compound	space group	case	functional	remark	result
ZrIrCo4	No. 216	uniaxial strain ∥ [001]: +0.5%	GGA-PBEsol	-	E_strained − E_unstrained 0.217 meV/atom; tension-positive uniaxial stress 1.151 GPa
Mn6Fe3Co2Ni	Cm	-	HSE	-	calculated band gap Eg 0.00 eV
Na2H4InO4Br	No. 129	-	evGW0@PBEsol	-	calculated smallest valence-to-conduction band gap at the same k-point 6.148 eV
RbCaCl3 (rubidium calcium chloride)	No. 127	-	vdW-DF-cx	doubtful	directionally averaged hole effective mass (harmonic mean) 1.855 m₀
NbCu7	No. 225	-	OFR2	-	net magnetization 0.21 μB/atom
ScTa2Sn4	No. 139	-	PET-MAD-S 1.6 (machine-learned potential)	-	volume per atom 21.6 Å^3/atom
Ta2Pd3Pt3	Pmmm	-	SevenNet-0 (machine-learned potential)	without LO-TO splitting	maximum zone-center phonon frequency (no LO-TO splitting) 165 cm^-1
ordered KAu2As0.5P0.5	No. 1	-	r²SCAN	doubtful: it includes the strain energy of another functional's geometry	formation energy -0.39 eV atom⁻¹
SrBF5	No. 31	-	SevenNet-0 (machine-learned potential)	-	bulk elastic modulus 47 GPa
CdPdPtGe2	No. 119	-	HSE	-	formation energy -0.33 eV atom⁻¹
PtTi4Al5	P4/m	+2.4% uniaxial strain along [001]	vdW-DF-C09	-	density of states within about 0.2 eV of the Fermi energy 0.601 states/eV per atom
La2CuSi2	C2/m	-	GGA-PBEsol	-	density of states within about 0.2 eV of the Fermi energy 0.618 states/eV per atom
ordered Cd0.75Hg0.25S	No. 160	under biaxial strain of +3% in the (11-20) plane	Stillinger-Weber (force field)	-	E_strained − E_unstrained 17.44 meV/atom; ⟨σ∥⟩ (tension positive) 3.628 GPa
Ba2SO	No. 12	P2/m-ordered, unlike-pair fraction 25%	HSE	-	calculated band gap Eg 3.24 eV
PbN3Br	No. 11	with the lattice vectors of PbN3Cl	GGA-PBEsol	-	onset energy of strong light absorption (abs. coeff. 10/μm) 2.864 eV; R(589 nm) 25.10 %; refractive index at a wavelength of 589 nm 3.008; optical extinction coefficient at a wavelength of 589 nm 0.000; refractive index at a wavelength of 193 nm 1.521; optical extinction coefficient at a wavelength of 193 nm 1.905
CoPtPd5	No. 160	-	EAM (force field)	-	C44 51.25 GPa; ν (Hill average) 0.374; longitudinal acoustic velocity (polycrystalline average) 4.776 km/s; transverse elastic wave velocity in the polycrystal 2.140 km/s; Debye temperature derived from elastic moduli 296.2 K